According to RPBE ΔSCF on r²SCAN+rVV10 geometries, a surface Ta atom (bonded to H and 3 N, and to O and C of the adsorbate; level with the adsorbate-free surface's top heavy atom) beside reacted acetic acid (split into C2H3O (on Ta), O (on Ta) and H (on Ta)) on bare θ-TaN(0001), ending in Ta (coverage 1.12 per nm²) (remark: its lab check passed, but had no case like this; the surface is metastable, as it has a lower form; other products may be lower) has a Ta 4f7/2 BE shift from the substrate signal of -0.38 eV.